transition-state theory on r2SCAN+rVV10 run on bare TiN(100), reaction Hf(OiPr)4 → C12H27HfO4* + H* (by C-H scission, with the H going to the surface's N; Hf(OiPr)4 = tetraisopropoxohafnium), 1.78 nm² cell, gas at 10 Pa (remark: this method missed its lab check on sticking probabilities) finished: base-10 logarithm of the Arrhenius A factor for reaction from the adsorbed precursor state in s⁻¹ at 250 °C = 12.3, log k (base 10, k in s⁻¹) for the surface reaction from the adsorbed state at 250 °C = 1.1
rev-vdW-DF2//r2SCAN+rVV10 run on a-Si3N4 with an areal density of 4.3 per nm² for NH2 and 4.3 per nm² for NH, reaction [C2H3O2]* + Hf(MeCp)2Me2 → Me* + [C2H3O2]Hf(MeCp)2Me (Hf(MeCp)2Me2 = dimethylbis(methylcyclopentadienyl)hafnium) at a full inhibitor layer of acetic acid (bound by AcOH + NH2* → C2H3O2* + NH3; 4.3 per nm²), less one molecule per cell,, A = 1.16 nm² per cell (remark: not checked against measurements; crowded by its periodic images; from a constrained structure, not a true saddle; its edge-sharing tetrahedra may be unusually reactive; one patch of a glass that a learned potential made; the slab has a lower form) finished: barrier height measured from the adsorbed state = 1.70 eV
PBE0-D3(BJ)//ωB97X-D3(BJ) run on gas-phase ion-pair formation e⁻ + TiCp(OMe) → TiCp⁺ + OCH3⁻ + e⁻ (remark: not checked against measurements) finished: thermochemical onset at 0 K = 8.96 eV
PBE0-D3(BJ) run on gaseous WO (remark: spin-orbit coupling is treated only roughly; a ground state's spin is unsure) finished: R(W-O), central atom-ligand = 1.643 angstrom, IAO partial charge of the central W atom = 0.40 e, q_Bader(W), central atom = 0.81 e